Computed values

Ta3C2 [R-3m] by TM => E<sub>form</sub> -0.71 eV atom⁻¹
Hf<sub>4</sub>PtAg [P4/mmm] by r²SCAN => E<sub>form</sub> -0.45 eV atom⁻¹
TiMoCu [P4/nmm] by HSE06 (remark: doubtful: it includes the strain energy of another functional's geometry) => E<sub>form</sub> -0.15 eV atom⁻¹
Ti4AlSnC2 [P-6m2] by SCAN+rVV10 (remark: doubtful: it includes the strain energy of another functional's geometry) => E<sub>form</sub> -0.84 eV atom⁻¹
LiMgN<sub>3</sub>O<sub>6</sub> [R3m] by r²SCAN => E<sub>form</sub> -0.91 eV atom⁻¹
Pb<sub>4</sub>STe<sub>3</sub> [C2/m] by PET-OMat-S (machine-learned potential) => E<sub>form</sub> -0.43 eV atom⁻¹
Sr2Au4ZnGaIn2 [C222] by SOGGA => E<sub>form</sub> -0.49 eV atom⁻¹
TaNbTiSnS8 [P-1] by vdW-DF-cx (remark: doubtful: it includes the strain energy of another functional's geometry) => E<sub>form</sub> -1.03 eV atom⁻¹
Nb<sub>2</sub>Si<sub>3</sub>C<sub>5</sub> [P3m1] by GGA-PBEsol => E<sub>form</sub> 0.07 eV atom⁻¹
GeC7 [P-43m] by r²SCAN => E<sub>form</sub> 0.70 eV atom⁻¹
SnB2Se4 [I422] by PET-OMat-S (machine-learned potential) => E<sub>form</sub> -0.18 eV atom⁻¹
TiNbPd<sub>2</sub> [P4/mmm] by GGA-PBEsol => E<sub>form</sub> -0.42 eV atom⁻¹
GeZr3C3Sn [Amm2] by OFR2 (remark: doubtful: it includes the strain energy of another functional's geometry) => E<sub>form</sub> 0.16 eV atom⁻¹
In<sub>2</sub>Ga<sub>5</sub>AlP<sub>8</sub> [P3m1] by PET-MAD-S 1.6 (machine-learned potential) => E<sub>form</sub> -0.48 eV atom⁻¹
ZrZnSn [P6<sub>3</sub>/mmc] by r²SCAN => E<sub>form</sub> -0.27 eV atom⁻¹
KLiZnO2 [P3m1] by WC => E<sub>form</sub> -1.60 eV atom⁻¹
SrPt<sub>2</sub>Ag<sub>3</sub> [P6/mmm] by SevenNet-l3i5 (machine-learned potential) => E<sub>form</sub> -0.26 eV atom⁻¹
KPbF3 [Pmmn] by LDA => E<sub>form</sub> -2.57 eV atom⁻¹
Nb<sub>6</sub>PtGa [Pm-3] by LDA => E<sub>form</sub> -0.33 eV atom⁻¹
NaLi<sub>7</sub>O<sub>4</sub> [Imm2] by GGA-PBEsol => E<sub>form</sub> -1.70 eV atom⁻¹
Cd<sub>2</sub>SnSe<sub>4</sub> [I-42m] by GGA-PBEsol => E<sub>form</sub> -0.45 eV atom⁻¹
Ag<sub>4</sub>I<sub>3</sub>Br [I-42m] by SevenNet-0 (machine-learned potential) => E<sub>form</sub> -0.41 eV atom⁻¹
HfV2WO10 [P4] by LDA (remark: doubtful: it includes the strain energy of another functional's geometry) => E<sub>form</sub> -2.80 eV atom⁻¹
La<sub>2</sub>I<sub>5</sub>Br [Amm2] by rVV10 => E<sub>form</sub> -2.01 eV atom⁻¹